Calculated properties

Calculations on an N vacancy near the interface of Si3N4 on the polar faces of Al0.25Ga0.75N (5.5 Å into the amorphous Si3N4 from interface 1, the metal face, (0001), of Al0.25Ga0.75N against Si3N4, at a site bonded to 3 Si) with HSE06 hybrid DFT (remark: one site in one model; a metastable level; the defect moves or rebonds away from this site; this method missed its lab check) yield a Fermi level above the amorphous Si3N4 VBM at which charge states 0 and -1 have equal formation energy of 1.38 eV and a trap depth below the conduction band of amorphous Si3N4, 0/-1 transition of 3.06 eV.